Computed values

Task: estimate the r2SCAN+rVV10 result for a single Ni adatom on 3%-biaxially-tensile-strained monolayer WS2.
Answer: shortest adatom–S bond length at the global-minimum site 2.12 Å, adsorption height at the most stable site, measured from the clean surface's topmost atom 0.92 Å, Bader charge in the ground-state adsorption site 0.38 e and abs(ms) of the adatom from Hirshfeld partitioning, lowest-energy adsorption site 0.00 Bohr magnetons

Q: What does r2SCAN+rVV10 give for a single Fe adatom on monolayer 1T-ZrS2 (remark: may depend on the cell and k-mesh)?
A: The closest S separation at the diffusion saddle point (lowest-barrier hop) is 2.18 Å, the elevation above the unadsorbed surface's outermost atom at the activated state of the easiest hop is 0.89 Å, the Bader charge at the saddle point for the most favorable hop is 0.76 e and the size of the adatom's Hirshfeld spin moment at the activated state of the easiest hop is 3.01 Bohr magnetons.

Task: estimate the r2SCAN+rVV10 result for an adsorbed Sb monomer on ML 1T-HfS2.
Answer: shortest adatom–S bond length at the global-minimum site 2.43 Å, adsorption height at the most stable site, measured from the clean surface's topmost atom 1.94 Å, Bader charge in the ground-state adsorption site 0.35 e and abs(ms) of the adatom from Hirshfeld partitioning, lowest-energy adsorption site 0.83 Bohr magnetons